With HSE, we obtain for Y2SnAlC (P4/mmm) a theoretical bandgap energy of 0.0 eV. With r²SCAN-L, we obtain for Ag2HfAs2 (P-3m1) a heat of formation of -0.3 eV atom⁻¹. With r²SCAN, we obtain for orthorhombic hafnium germanate (Cmmm, No. 65) (under biaxial strain of +1% in the (001) plane) a cell length a of 6.551 Å, a lattice parameter b of 6.690 Å, a c lattice constant of 3.026 Å, a mass per unit volume of 7.892 g cm⁻³, a nearest-neighbor distance averaged over all atoms of 1.942 Å and a shortest center-to-vertex distance in the O coordination polyhedron of 1.903 Å. With r²SCAN, we obtain for monoclinic NaLi2TaSSe3 (Cm, No. 8) (remark: doubtful) a harmonic mean of the directional hole effective masses of 2.356 m₀. Calculations on cubic AuSnSb (P2_13, No. 198) with r²SCAN yield a cell length a of 6.687 Å, a mass per unit volume of 9.716 g cm⁻³ and a nearest-neighbor distance averaged over all atoms of 2.774 Å. Calculations on rhombohedral Sn4SSeTe2 (R-3m, No. 166) (in the unit cell of Pb4SSeTe2) with B3LYP+SOC yield a theoretical min. direct gap of 0.828 eV. With HSE, we obtain for Sn2Si3C4Ge (R3m) (at 3 GPa) a V/N of 14 A^3/atom. With HSE, we obtain for L12 Pt3Sn (Pm-3m) (+0.5% biaxial strain in the (111) plane) a frequency of the lowest Γ-point optical mode (negative values denote imaginary frequencies) of 91.41 cm⁻¹. Calculations on hexagonal Cu2GaAlO4 (P-6m2, No. 187) with GGA-PBEsol yield a G_VRH of 71.68 GPa, a Hill Young's modulus EH of 189.2 GPa, an elastic tensor component C11 of 268.5 GPa, an elastic tensor component C12 of 83.37 GPa and an elastic tensor component C13 of 103.3 GPa. Calculations on orthorhombic BeCdSe2 (Pmn2_1, No. 31) with PET-OMat-S (machine-learned potential) yield a B0 of 54 GPa. With HSE06+D3(BJ), we obtain for monoclinic sulfur trioxide (P2_1/c, No. 14) (under +4.5% shear between [001] and [010]) a frequency of the lowest Γ-point optical mode (negative values denote imaginary frequencies) of 39.43 cm⁻¹. Calculations on Ba2AuP (Fm-3m) with GGA-PBEsol yield a heat of formation of -0.9 eV atom⁻¹. Calculations on orthorhombic BiGaTe3 (Cmc2_1, No. 36) with r²SCAN+rVV10 yield a heat of formation of -0.3 eV atom⁻¹. Calculations on tetragonal La2Sc4InGa5 (I4/mmm, No. 139) with LDA yield a DOS near EF (about ±0.4 eV) of 0.615 states/eV per atom. With HSE, we obtain for rhombohedral KAlS2 (R-3m, No. 166) a θD from elastic constants of 445.1 K. Calculations on hexagonal Rh2Zn4GeSi (P-6m2, No. 187) with r²SCAN+D3(BJ) yield a DOS near EF (about ±0.2 eV) of 0.183 states/eV per atom. Calculations on Sr4SnPbO8 (C2/m) (on the lattice of Sr4TiSnO8) with GGA-PBEsol yield a frequency of the lowest Γ-point optical mode (negative values denote imaginary frequencies) of -78.13 cm⁻¹, an average ε∞ of 4.229 and an isotropically averaged refractive index n(λ → ∞) of 2.056. Calculations on cubic W3Mn (Fm-3m, No. 225) with RPA@PBEsol (remark: doubtful: it includes the strain energy of another functional's geometry) yield a heat of formation of 0.1 eV atom⁻¹. With rVV10, we obtain for monoclinic nitrogen (C2/c, No. 15) (at p = 8 GPa) a V/N of 13 A^3/atom. With HSE, we obtain for Y6C3Se2S (C2/m) a theoretical bandgap energy of 0.4 eV. With r²SCAN, we obtain for monoclinic NaIn2GaI4 (P2/m, No. 10) (-1.5% uniaxial strain parallel to [001]) a first-shell In bond distance (max.) of 3.496 Å and a mean transverse strain ε_trans of 0.597 %. Calculations on Al2NP (Pmn21) with r²SCAN-L (remark: doubtful) yield a harmonic mean of the directional hole effective masses of 0.431 m₀. With LDA, we obtain for rhombohedral Pd3In (R-3m, No. 166) a DOS near EF (about ±0.4 eV) of 0.769 states/eV per atom. Calculations on TlMgYCl6 (P312) with HSE yield a theoretical min. direct gap of 5.812 eV, a harmonic mean of the directional hole effective masses of 0.790 m₀, a G_VRH of 7.06 GPa, a Hill Young's modulus EH of 18.59 GPa, an elastic tensor component C11 of 37.21 GPa and an elastic tensor component C12 of 18.18 GPa. Calculations on hexagonal BaNiIn (P-6m2, No. 187) with PET-OMat-S (machine-learned potential) yield an elastic tensor component C44 of 12.83 GPa and a Poisson's ratio (Hill) of 0.423. With MS-PBEl, we obtain for LaYSbSe (P2/m) a V/N of 29 A^3/atom. Calculations on Cu5Ni (P4/mmm) with GGA-PBEsol yield a heat of formation of 0.0 eV atom⁻¹. With PET-MAD-S 1.6 (machine-learned potential), we obtain for rhombohedral In3B2AsSb4 (R3m, No. 160) a B0 of 54 GPa. Calculations on BaHfAs2O8 (C2/m) with GGA-PBEsol yield an average ε∞ of 3.288 and an isotropically averaged refractive index n(λ → ∞) of 1.813. With HSE, we obtain for TaW4 (R-3m) (+1% biaxial strain in the (11-20) plane) (remark: without LO-TO splitting) a highest Γ-point phonon frequency of 207 cm⁻¹. Calculations on MgCdZn2Se4 (Amm2) with r²SCAN+D3(BJ) yield a frequency of the lowest Γ-point optical mode (negative values denote imaginary frequencies) of 41.87 cm⁻¹, an average ε∞ of 5.817 and an isotropically averaged refractive index n(λ → ∞) of 2.412. With HSE, we obtain for tetragonal Zr8FeNi3 (P422, No. 89) a heat of formation of -0.1 eV atom⁻¹.